{"compound": "Cl6 K3 La1", "space_group": "No. 14", "method": "r2SCAN+rVV10 shifted to the HSE06 gap", "zero-frequency electronic refractive index": 1.59, "electronic dielectric constant": 2.54, "refractive index at a wavelength of 589 nm": 1.61, "long-wavelength birefringence": 0.007, "Δn(589 nm)": 0.007, "Abbe number V_d": 50}
{"compound": "O7 Sn1 V2", "space_group": "No. 205", "method": "r2SCAN shifted to the HSE06 gap", "zero-frequency electronic refractive index": 1.90, "electronic dielectric constant": 3.59, "refractive index at a wavelength of 589 nm": 1.96, "Abbe number V_d": 20, "direct absorption onset at α = 1 μm⁻¹ [eV]": 4.58, "calculated absorption onset energy minus bandgap [eV]": 0.30}
{"compound": "Ca3Cu2O4F2", "space_group": "I4/mmm", "method": "r2SCAN shifted to the HSE06 gap", "zero-frequency electronic refractive index": 2.08, "electronic dielectric constant": 4.35, "refractive index at a wavelength of 589 nm": 2.22, "long-wavelength birefringence": 0.464, "Δn(589 nm)": 0.621, "Abbe number V_d": 9.1}
{"compound": "Fr2Mg2S3", "space_group": "C2/m", "method": "r2SCAN+rVV10 shifted to the HSE06 gap", "zero-frequency electronic refractive index": 1.98, "electronic dielectric constant": 3.94, "refractive index at a wavelength of 589 nm": 2.05, "long-wavelength birefringence": 0.032, "Δn(589 nm)": 0.035, "Abbe number V_d": 21}
{"compound": "C1 Er2 I2", "space_group": "No. 164", "method": "r2SCAN+rVV10 shifted to the HSE06 gap", "zero-frequency electronic refractive index": 2.78, "electronic dielectric constant": 7.74, "refractive index at a wavelength of 589 nm": 2.71, "long-wavelength birefringence": 0.291, "Δn(589 nm)": 0.127, "direct absorption onset at α = 1 μm⁻¹ [eV]": 1.62}
{"compound": "Ce1 K2 Na2 S4", "space_group": "No. 12", "method": "r2SCAN+rVV10 shifted to the HSE06 gap", "zero-frequency electronic refractive index": 2.02, "electronic dielectric constant": 4.08, "refractive index at a wavelength of 589 nm": 2.20, "long-wavelength birefringence": 0.170, "Δn(589 nm)": 0.259, "direct absorption onset at α = 1 μm⁻¹ [eV]": 2.53}
{"compound": "Li4 N2 Ra1", "space_group": "No. 141", "method": "r2SCAN shifted to the HSE06 gap", "zero-frequency electronic refractive index": 2.49, "electronic dielectric constant": 6.22, "refractive index at a wavelength of 589 nm": 2.79, "long-wavelength birefringence": 0.237, "Δn(589 nm)": 0.323, "direct absorption onset at α = 1 μm⁻¹ [eV]": 1.48}
{"compound": "Rb3YU2Te6", "space_group": "C2/m", "method": "r2SCAN+rVV10 shifted to the HSE06 gap", "zero-frequency electronic refractive index": 2.51, "electronic dielectric constant": 6.28, "refractive index at a wavelength of 589 nm": 2.24, "long-wavelength birefringence": 0.284, "Δn(589 nm)": 0.133, "direct absorption onset at α = 1 μm⁻¹ [eV]": 1.31}
{"compound": "C14H13IN2O5", "space_group": "No. 9", "method": "r2SCAN+rVV10 shifted to the HSE06 gap", "zero-frequency electronic refractive index": 1.78, "electronic dielectric constant": 3.16, "refractive index at a wavelength of 589 nm": 1.82, "long-wavelength birefringence": 0.187, "Δn(589 nm)": 0.210, "Abbe number V_d": 23}
{"compound": "C6H4CuNO2", "space_group": "No. 43", "method": "r2SCAN+rVV10 shifted to the HSE06 gap", "zero-frequency electronic refractive index": 1.90, "electronic dielectric constant": 3.62, "refractive index at a wavelength of 589 nm": 2.09, "long-wavelength birefringence": 0.338, "Δn(589 nm)": 0.229, "direct absorption onset at α = 1 μm⁻¹ [eV]": 2.21}
{"compound": "Al2 Ba5 O13 Y2 Zr1", "space_group": "No. 194", "method": "r2SCAN shifted to the HSE06 gap", "zero-frequency electronic refractive index": 1.86, "electronic dielectric constant": 3.46, "refractive index at a wavelength of 589 nm": 1.89, "long-wavelength birefringence": 0.030, "Δn(589 nm)": 0.033, "Abbe number V_d": 38}
{"compound": "C16H23N3O6", "space_group": "No. 1", "method": "r2SCAN+rVV10 shifted to the HSE06 gap", "zero-frequency electronic refractive index": 1.74, "electronic dielectric constant": 3.02, "refractive index at a wavelength of 589 nm": 1.80, "long-wavelength birefringence": 0.371, "Δn(589 nm)": 0.478, "Abbe number V_d": 14}
{"compound": "Ca2 Mo1 N4 Zn1", "space_group": "No. 31", "method": "r2SCAN shifted to the HSE06 gap", "zero-frequency electronic refractive index": 2.41, "electronic dielectric constant": 5.79, "refractive index at a wavelength of 589 nm": 2.54, "long-wavelength birefringence": 0.108, "Δn(589 nm)": 0.154, "Abbe number V_d": 13}
{"compound": "Mo2P4O15", "space_group": "P21/c", "method": "r2SCAN+U shifted to the HSE06 gap", "zero-frequency electronic refractive index": 1.75, "electronic dielectric constant": 3.05, "refractive index at a wavelength of 589 nm": 1.78, "long-wavelength birefringence": 0.100, "Δn(589 nm)": 0.111, "Abbe number V_d": 28}
{"compound": "AcFeIrO6", "space_group": "P312", "method": "r2SCAN+U shifted to the HSE06 gap", "zero-frequency electronic refractive index": 2.59, "electronic dielectric constant": 6.68, "refractive index at a wavelength of 589 nm": 3.02, "long-wavelength birefringence": 0.195, "Δn(589 nm)": 0.252, "direct absorption onset at α = 1 μm⁻¹ [eV]": 1.54}
{"compound": "B2 Mg1 Mn1 O5", "space_group": "No. 2", "method": "r2SCAN+U shifted to the HSE06 gap", "zero-frequency electronic refractive index": 1.69, "electronic dielectric constant": 2.85, "refractive index at a wavelength of 589 nm": 1.70, "long-wavelength birefringence": 0.078, "Δn(589 nm)": 0.081, "Abbe number V_d": 61}